First-principles data

We ran ωB97X-D3(BJ) on the transition structure for the gas-phase conversion of HCl and Si(CH3)(OSiH3)3 into CH4 and SiCl(OSiH3)3 (singlet path; second reactant: a molecular model of a methyl; surface modeled: a low-k organosilicate) and found that its magnitude of the imaginary frequency is 217 cm-1, its H-Si distance (additional bond between the two reactants) is 1.83 Å, its H-Si Mayer bond order (additional bond between the two reactants) is 0.19 and its total Hirshfeld charge on the first reactant's atoms is -0.23 e.
We ran ωB97X-D3(BJ) on the [NH3···cyclo-(NHSiH2NHSiH2)]‡ transition state on the gas-phase pathway to NH2SiH2NHSiH2NH2 (singlet path; second reactant: a molecular model of a silazane ring of two Si; surface modeled: silicon nitride) and found that its magnitude of the imaginary frequency is 1001 cm-1 and its total Hirshfeld charge on the first reactant's atoms is 0.23 e.
We ran ωB97X-D3(BJ) on the transition state of the gas-phase reaction Si(CH3)3(NHSi(CH3)3) + SiH3NHSiH3 → Si(CH3)3(N(SiH3)2) + Si(CH3)3(NH2) (singlet path; second reactant: a molecular model of an imide bridge; surface modeled: silicon nitride) and found that its magnitude of the imaginary frequency is 174 cm-1 and its total Hirshfeld charge on the first reactant's atoms is 0.37 e.
When the transition state of the gas-phase addition WO2Cl2 + HCHO → W(HCOO)(OH)Cl2 (singlet path, step 1 of 2) is calculated with ωB97X-D3(BJ), the magnitude of the imaginary frequency is 326 cm-1, the W-C distance (additional bond between the two reactants) is 2.56 Å, the W-C Mayer bond order (additional bond between the two reactants) is 0.12, the W-O distance (additional bond between the two reactants) is 2.16 Å, the W-O Mayer bond order (additional bond between the two reactants) is 0.49 and the O-C distance (additional bond between the two reactants) is 1.95 Å.
When the [CH3CH2OH···cyclo-(OSiH2OSiH2OSiH2OSiH2)]‡ transition state on the gas-phase pathway to CH3CH2OSiH2OSiH2OSiH2OSiH2OH (singlet path; second reactant: a molecular model of a siloxane ring of four Si; surface modeled: silica) is calculated with ωB97X-D3(BJ), the magnitude of the imaginary frequency is 786 cm-1 and the total Hirshfeld charge on the first reactant's atoms is 0.23 e.
When the transition state of the gas-phase oxidative addition Ru(C2H5)Cp(CO) + H2 → RuH2(C2H5)Cp(CO) (spin multiplicity 1, reaction step 1/2) is calculated with ωB97X-D3(BJ), the magnitude of the imaginary frequency is 112 cm-1 and the total Hirshfeld charge on the first reactant's atoms is 0.00 e.
When the TS of SiCl(CH3)3 + SiH(OSiH3)3 → Si(CH3)3(Si(OSiH3)3) + HCl (gas phase) (singlet path; second reactant: a molecular model of a hydride; surface modeled: silica) is calculated with ωB97X-D3(BJ), the magnitude of the imaginary frequency is 818 cm-1, the Si-H distance (additional bond between the two reactants) is 1.75 Å, the Si-H Mayer bond order (additional bond between the two reactants) is 0.28, the Cl-Si distance (additional bond between the two reactants) is 3.19 Å, the Cl-Si Mayer bond order (additional bond between the two reactants) is 0.16 and the total Hirshfeld charge on the first reactant's atoms is -0.08 e.
When the TS of the addition reaction WO2Cl2(g) + CH3OH(g) → WO(CH3O)(OH)Cl2(g) (S = 0 pathway) is calculated with ωB97X-D3(BJ), the magnitude of the imaginary frequency is 1528 cm-1 and the total Hirshfeld charge on the first reactant's atoms is -0.07 e.
When the [HfI4···cyclo-(OSiH2OSiH2)]‡ transition state on the gas-phase pathway to Hf(OSiH2OSiH2I)I3 (singlet path; second reactant: a molecular model of a siloxane ring of two Si; surface modeled: silica) is calculated with ωB97X-D3(BJ), the magnitude of the imaginary frequency is 128 cm-1 and the total Hirshfeld charge on the first reactant's atoms is 0.09 e.
We ran ωB97X-D3(BJ) on the transition state of the gas-phase reaction MoO2Br2 + Si(OH)(NH2)3 → MoO(OSi(NH2)3)(OH)Br2 (singlet path; second reactant: a molecular model of a silanol on nitride; surface modeled: silicon nitride) (remark: another of the model's groups binds in the highest saddle, which may lie too low) and found that its magnitude of the imaginary frequency is 1028 cm-1, its Mo-N distance (additional bond between the two reactants) is 2.20 Å, its Mo-N Mayer bond order (additional bond between the two reactants) is 0.62 and its total Hirshfeld charge on the first reactant's atoms is -0.06 e.
When the transition state of the gas-phase reaction MoOF4 + Si(OH)(OSiH3)3 → MoO(OSi(OSiH3)3)F3 + HF (singlet path; second reactant: a molecular model of a lone silanol; surface modeled: silica) is calculated with ωB97X-D3(BJ), the magnitude of the imaginary frequency is 745 cm-1 and the total Hirshfeld charge on the first reactant's atoms is -0.03 e.
We ran ωB97X-D3(BJ) on the transition state of the gas-phase reaction Ru(C2H5)Cp(CO)2 + SiH(OSiH3)3 → Ru(Si(OSiH3)3)Cp(CO)2 + C2H6 (singlet path; second reactant: a molecular model of a hydride; surface modeled: silica) and found that its magnitude of the imaginary frequency is 715 cm-1, its Ru-H distance (additional bond between the two reactants) is 1.59 Å, its Ru-H Mayer bond order (additional bond between the two reactants) is 0.57 and its total Hirshfeld charge on the first reactant's atoms is 0.17 e.
When the transition state for conversion of Pt(CH2CHCH2)2 and CH3OH into Pt(CH2CHCH2)(CH3O) and CH3CHCH2 by homogeneous vapor-phase protonolysis (S = 0 pathway) is calculated with ωB97X-D3(BJ), the magnitude of the imaginary frequency is 1258 cm-1 and the total Hirshfeld charge on the first reactant's atoms is 0.09 e.
We ran ωB97X-D3(BJ) on the transition state of the gas-phase reaction HfCpCl3 + Si(OCH3)(OSiH3)3 → Hf(CH3O)Cl3 + Si(OSiH3)3(cyclo[CHCHCHCHCH]) (singlet path; second reactant: a molecular model of a methoxy group; surface modeled: silica) (remark: another of the model's groups binds in the highest saddle, which may lie too low) and found that its magnitude of the imaginary frequency is 174 cm-1, its Hf-O distance (additional bond between the two reactants) is 2.27 Å, its Hf-O Mayer bond order (additional bond between the two reactants) is 0.34 and its total Hirshfeld charge on the first reactant's atoms is -0.05 e.
We ran ωB97X-D3(BJ) on the transition state for conversion of WCl5 and CH3OH into W(CH3O)Cl4 and HCl by homogeneous vapor-phase protonolysis (reaction path with 2S+1 = 2) and found that its magnitude of the imaginary frequency is 870 cm-1, its total Hirshfeld charge on the first reactant's atoms is -0.11 e and its net spin population on the first reactant's atoms is 1.00.
We ran ωB97X-D3(BJ) on the transition state of the gas-phase reaction Hf(CH3)2Cp2 + cyclo[OSiH2OSiH2OSiH2] → Hf(OSiH2OSiH2OSiH2CH3)(CH3)Cp2 (singlet path; second reactant: a molecular model of a siloxane ring of three Si; surface modeled: silica) and found that its magnitude of the imaginary frequency is 101 cm-1 and its total Hirshfeld charge on the first reactant's atoms is 0.14 e.
We ran ωB97X-D3(BJ) on the gas-phase abstraction TS connecting the reactants WO2Cl2 + SiH3 to the products WO2Cl + SiH3Cl (reaction path with 2S+1 = 2) and found that its magnitude of the imaginary frequency is 156 cm-1, its W-Si distance (additional bond between the two reactants) is 2.78 Å, its W-Si Mayer bond order (additional bond between the two reactants) is 0.42, its total Hirshfeld charge on the first reactant's atoms is -0.19 e and its net spin population on the first reactant's atoms is 0.76.
When the transition state of the gas-phase oxidative addition MoCp(CO)(NO) + CH3CH2I → Mo(C2H5)CpI(CO)(NO) (S = 0 pathway) is calculated with ωB97X-D3(BJ), the magnitude of the imaginary frequency is 476 cm-1 and the total Hirshfeld charge on the first reactant's atoms is -0.08 e.
When the transition state of the gas-phase reaction MoO2Br2 + Si(NH2)4 → MoO2(NHSi(NH2)3)Br + HBr (singlet path; second reactant: a molecular model of an amino group; surface modeled: silicon nitride) is calculated with ωB97X-D3(BJ) (remark: another of the model's groups binds in the highest saddle, which may lie too low), the magnitude of the imaginary frequency is 267 cm-1, the Mo-N distance (additional bond between the two reactants) is 2.34 Å, the Mo-N Mayer bond order (additional bond between the two reactants) is 0.43 and the total Hirshfeld charge on the first reactant's atoms is -0.23 e.
When the TS of the ligand exchange MoO2Br2(g) + BCl3(g) → MoO2BrCl(g) + BBrCl2(g) (spin multiplicity 1, reaction step 2/2) is calculated with ωB97X-D3(BJ), the magnitude of the imaginary frequency is 116 cm-1 and the total Hirshfeld charge on the first reactant's atoms is 0.12 e.
We ran ωB97X-D3(BJ) on the transition state of the gas-phase ligand exchange Rh(C2H4)2Cp + Al(CH3)3 → Rh(C2H4)2(CH3) + Al(CH3)2Cp (singlet path, step 2 of 2) and found that its magnitude of the imaginary frequency is 93 cm-1, its Rh-Al distance (additional bond between the two reactants) is 2.47 Å, its Rh-Al Mayer bond order (additional bond between the two reactants) is 0.37 and its total Hirshfeld charge on the first reactant's atoms is 0.11 e.
We ran ωB97X-D3(BJ) on the transition state of the gas-phase reaction RuCp2 + SiH(OSiH3)3 → RuHCp + Si(OSiH3)3(cyclo[CHCHCHCHCH]) (singlet path, step 1 of 2; second reactant: a molecular model of a hydride; surface modeled: silica) and found that its magnitude of the imaginary frequency is 147 cm-1, its Ru-Si distance (additional bond between the two reactants) is 2.96 Å, its Ru-Si Mayer bond order (additional bond between the two reactants) is 0.20 and its total Hirshfeld charge on the first reactant's atoms is 0.10 e.
We ran ωB97X-D3(BJ) on the transition state of the gas-phase protolysis Rh(acac)3 + HCl → Rh(acac)2Cl + Hacac (singlet path; Hacac: acetylacetone (enol), acac: acetylacetonate) and found that its magnitude of the imaginary frequency is 153 cm-1 and its total Hirshfeld charge on the first reactant's atoms is 0.33 e.
We ran ωB97X-D3(BJ) on the transition state of the gas-phase protolysis GeH4 + CH3OH → GeH3OCH3 + H2 (singlet path) and found that its magnitude of the imaginary frequency is 1313 cm-1, its Ge-H distance (additional bond between the two reactants) is 2.04 Å, its Ge-H Mayer bond order (additional bond between the two reactants) is 0.13 and its total Hirshfeld charge on the first reactant's atoms is -0.04 e.
When the transition structure for the gas-phase insertion reaction between MoO2I2 and SiCl2 to give MoO2(SiCl2I)I (spin multiplicity 1, reaction step 2/2) is calculated with ωB97X-D3(BJ), the magnitude of the imaginary frequency is 84 cm-1 and the total Hirshfeld charge on the first reactant's atoms is 0.00 e.
We ran ωB97X-D3(BJ) on the transition state of the gas-phase reaction MoO2Br2 + Si(OH)2(OSiH3)2 → MoO(OSi(OH)(OSiH3)2)(OH)Br2 (singlet path; second reactant: a molecular model of a geminal silanol; surface modeled: silica) and found that its magnitude of the imaginary frequency is 1392 cm-1 and its total Hirshfeld charge on the first reactant's atoms is 0.09 e.
When the transition state of the gas-phase reaction Ti(N(CH3)2)4 + cyclo[NHSiH2NHSiH2] → Ti(cyclo[NSiH2NHSiH2])(N(CH3)2)3 + HN(CH3)2 (singlet path; second reactant: a molecular model of a silazane ring of two Si; surface modeled: silicon nitride) is calculated with ωB97X-D3(BJ), the magnitude of the imaginary frequency is 1155 cm-1, the Ti-H distance (additional bond between the two reactants) is 2.10 Å, the Ti-H Mayer bond order (additional bond between the two reactants) is 0.13 and the total Hirshfeld charge on the first reactant's atoms is 0.14 e.
We ran ωB97X-D3(BJ) on the transition state of the gas-phase oxidative addition CuI + HCl → CuHClI (triplet path) and found that its magnitude of the imaginary frequency is 216 cm-1, its total Hirshfeld charge on the first reactant's atoms is 0.15 e and its net spin population on the first reactant's atoms is 1.61.
We ran ωB97X-D3(BJ) on the transition state of the gas-phase silylation TiCpCl3 + Si2H6 → Ti(SiH3)CpCl2 + SiH3Cl (S = 0 pathway) and found that its magnitude of the imaginary frequency is 333 cm-1, its Ti-Si distance (additional bond between the two reactants) is 2.93 Å, its Ti-Si Mayer bond order (additional bond between the two reactants) is 0.25 and its total Hirshfeld charge on the first reactant's atoms is 0.04 e.
We ran ωB97X-D3(BJ) on the transition state of the gas-phase protolysis Al(CH3)2Cl + HI → Al(CH3)ClI + CH4 (singlet path) and found that its magnitude of the imaginary frequency is 671 cm-1, its Al-H distance (additional bond between the two reactants) is 1.93 Å, its Al-H Mayer bond order (additional bond between the two reactants) is 0.13 and its total Hirshfeld charge on the first reactant's atoms is -0.08 e.
When the transition structure for the gas-phase insertion reaction between TiI4 and SiF2 to give Ti(SiF2I)I3 (S = 0 pathway) is calculated with ωB97X-D3(BJ), the magnitude of the imaginary frequency is 34 cm-1 and the total Hirshfeld charge on the first reactant's atoms is 0.13 e.
When the transition state of the gas-phase protolysis Ru(dmpd)2 + HCl → Ru(dmpd)Cl + Hdmpd (singlet path, step 1 of 2; Hdmpd: 2,4-dimethyl-1,3-pentadiene, dmpd: 2,4-dimethylpentadienyl) is calculated with ωB97X-D3(BJ), the magnitude of the imaginary frequency is 1018 cm-1, the Ru-H distance (additional bond between the two reactants) is 2.00 Å, the Ru-H Mayer bond order (additional bond between the two reactants) is 0.18 and the total Hirshfeld charge on the first reactant's atoms is 0.40 e.